First-principles data

HISS gives an O vacancy with added S near the interface of amorphous Al2O3 on amorphous SiO2 (0.6 Å into the amorphous Al2O3 from interface 1) (remark: one site in one model; shallow levels aren't counted; includes a wider rearrangement of the stack; a more oxidized form may be more stable; its depth differs with its charge) an energetically favored charge state with the Fermi level at the top of the valence band of amorphous Al2O3 of 3 e and a stable charge q with the Fermi energy at the amorphous Al2O3 conduction-band edge of 0.00 e.